ZnPt4Mn (P4/mmm, No. 123) was studied in SOGGA11 (remark: not the ground state), where its cell volume per atom equals 15 Å3/atom. Co4Cu (I4/m, No. 87) was studied in PET-OMat-S (machine-learned potential), where its cell volume per atom equals 11 Å3/atom. Within N12, Al2AgS4 (P-42m, No. 111) (biaxially strained by +0.5% in the (001) plane) is found to have a cell volume per atom of 22 Å3/atom. Within r²SCAN, Sn3Zn6In2Sr4Ge5 (Fmm2, No. 42) (biaxially strained by -1.5% in the (001) plane) is found to have a cell volume per atom of 23 Å3/atom.